DFT results

1. Ra2LaPtO6 [Fm-3m]: r2SCAN perceptual lightness L* 41, a* coordinate in CIELAB color space 0.00, CIE b* -4, C* (CIELAB color) 4
2. LaMg₄Ag₂ [Cmmm, no. 65]: r2SCAN perceptual lightness L* 85, a* coordinate in CIELAB color space 6, CIE b* 4, C* (CIELAB color) 7
3. SrAu₃Ga₅ [Cmcm, no. 63]: r2SCAN perceptual lightness L* 85, a* coordinate in CIELAB color space 1, CIE b* 0.00, C* (CIELAB color) 1
4. Ta₄MnFe₃ [P4/mmm, no. 123]: r2SCAN perceptual lightness L* 79, a* coordinate in CIELAB color space 0.00, CIE b* 0.00, C* (CIELAB color) 0.00
5. WRuIr₆ [P4/mmm, no. 123]: r2SCAN perceptual lightness L* 86, a* coordinate in CIELAB color space 0.00, CIE b* 0.00, C* (CIELAB color) 0.00
6. La2Ir2AsPO2 [P4mm]: r2SCAN perceptual lightness L* 65, a* coordinate in CIELAB color space -6, CIE b* -2, C* (CIELAB color) 7
7. Sc4AuGaC2 [P-6m2]: r2SCAN perceptual lightness L* 78, a* coordinate in CIELAB color space -3, CIE b* 1, C* (CIELAB color) 3
8. Ag₂BiO₃ [Pnna, no. 52]: r2SCAN perceptual lightness L* 50, a* coordinate in CIELAB color space 9, CIE b* -9, C* (CIELAB color) 13
9. Y₂ScSe₃ [Immm, no. 71]: r2SCAN perceptual lightness L* 77, a* coordinate in CIELAB color space -1, CIE b* 52, C* (CIELAB color) 52
10. Mg₄AuGa₃ [P4/mmm, no. 123]: r2SCAN perceptual lightness L* 95, a* coordinate in CIELAB color space -4, CIE b* 20, C* (CIELAB color) 20
11. Ca2Pd4Ga3Al [P-4m2]: r2SCAN perceptual lightness L* 89, a* coordinate in CIELAB color space -2, CIE b* 12, C* (CIELAB color) 12
12. La₄BiNS₂ [Cmcm, no. 63]: r²SCAN+rVV10 perceptual lightness L* 60, a* coordinate in CIELAB color space -2, CIE b* -5, C* (CIELAB color) 5
13. Ru₂TaAl [P4/mmm, no. 123]: r2SCAN perceptual lightness L* 76, a* coordinate in CIELAB color space -1, CIE b* -4, C* (CIELAB color) 4
14. CaYPdGa [Amm2, no. 38]: r2SCAN perceptual lightness L* 81, a* coordinate in CIELAB color space -3, CIE b* 6, C* (CIELAB color) 6
15. YMn₃B₂ [P6/mmm, no. 191]: r2SCAN perceptual lightness L* 75, a* coordinate in CIELAB color space 0.00, CIE b* 1, C* (CIELAB color) 1
16. SrBiSb [Cmcm, no. 63]: r²SCAN+rVV10 perceptual lightness L* 77, a* coordinate in CIELAB color space 5, CIE b* 8, C* (CIELAB color) 10
17. BaPdZn₂Ga [P4/mmm, no. 123]: r2SCAN perceptual lightness L* 80, a* coordinate in CIELAB color space -1, CIE b* -2, C* (CIELAB color) 2
18. MnFe₂Co [I4/mmm, no. 139]: r2SCAN perceptual lightness L* 81, a* coordinate in CIELAB color space 1, CIE b* -3, C* (CIELAB color) 3
19. Ti₅Si₂Te [I4/mcm, no. 140]: r2SCAN perceptual lightness L* 75, a* coordinate in CIELAB color space -2, CIE b* 5, C* (CIELAB color) 5
20. La4SiPS2 [P2/m]: r²SCAN+rVV10 perceptual lightness L* 58, a* coordinate in CIELAB color space 2, CIE b* -4, C* (CIELAB color) 5
21. Pd₈BAs₂ [C2/m, no. 12]: r2SCAN perceptual lightness L* 77, a* coordinate in CIELAB color space 1, CIE b* 4, C* (CIELAB color) 4
22. PrRh₂B₂C [I4/mmm, no. 139]: r2SCAN perceptual lightness L* 75, a* coordinate in CIELAB color space 0.00, CIE b* -3, C* (CIELAB color) 3
23. Mg3Ag4In2 [P-3m1]: r2SCAN perceptual lightness L* 86, a* coordinate in CIELAB color space 0.00, CIE b* -5, C* (CIELAB color) 5
24. Nb₂NiPd [P4/mmm, no. 123]: r2SCAN perceptual lightness L* 82, a* coordinate in CIELAB color space 4, CIE b* 8, C* (CIELAB color) 9